Simulation summary

r2SCAN+rVV10 gives SiMe3(NMe2) adsorbed on bare Ge(100), with buckled dimers (p(2×2)) (associative (non-dissociative) adsorption at 0.78 nm⁻²) (remark: this method missed its lab check) a binding energy to the surface (negative if bound) of -1.45 eV.
ωB97M-V//r2SCAN+rVV10 gives SiH4 adsorption on chlorinated monoclinic HfO2(-111) bearing 2.3 μ1-Cl and 6.9 μ2-Cl per nm² (associative (non-dissociative) adsorption at 0.76 nm⁻²) (remark: not checked against measurements) a binding energy to the surface (negative if bound) of -0.23 eV.
rev-vdW-DF2//r2SCAN+rVV10 gives EtCOOH adsorbed on a free monolayer of MoS2 (associative (non-dissociative) adsorption at 0.72 nm⁻²) (remark: not checked against measurements) a binding energy to the surface (negative if bound) of -0.36 eV.
rev-vdW-DF2 gives Al(CH3CH(CH2)CH3)2(CH3CH(CH3)O) adsorbed on Al-terminated γ-TiAl(110) (remark: this method missed its lab check; some starts fell apart, so it may be short-lived) a ΔE_ads (negative for stable adsorption) of -2.06 eV and a formation energy taking Al(s), CH4(g), H2O(g) and H2(g) as the reference states of 4.41 eV.
ωB97M-V//r2SCAN+rVV10 gives BCl3 adsorbed on bare monoclinic ZrO2(-111) (coverage 0.75 per nm², intact) (remark: not checked against measurements) a binding energy to the surface (negative if bound) of -3.01 eV.
rev-vdW-DF2 gives Bi(OtBu)3 adsorbed on bare Cu(111) (coverage 0.67 per nm², intact) (remark: the same calculation in r2SCAN+rVV10 missed its lab check) a binding energy to the surface (negative if bound) of -2.14 eV.
optB88-vdW//rev-vdW-DF2 gives NiI2 adsorbed on δ-Ni2Si(100) (b < a < c setting) with Ni termination (remark: the same calculation in rev-vdW-DF2 missed its lab check; some starts fell apart, so it may be short-lived) a ΔE_ads (negative for stable adsorption) of -4.52 eV and a formation energy, ΔE_form, using solid Ni, HI gas and H2 gas as references of -3.79 eV.
vdW-DF2 gives Mo(NMe2)4 adsorbed on TiN(111), with a full layer of O in the places of the next N (associative (non-dissociative) adsorption at 1.08 nm⁻²) (remark: not checked against measurements; an idealized termination; a bond of the surface opens) a binding energy to the surface (negative if bound) of -2.02 eV.